Calculated properties

formula  space group  functional  result
TiPt6Pd  P4/mmm  PET-OMAD-S (machine-learned potential)  lowest zone-centre optic mode frequency (negative when imaginary) 88.91 cm-1
Lu6WO12  R-3, rhombohedral  r²SCAN+D3(BJ)  highest Γ-point phonon frequency of the simulation cell 812.2 cm-1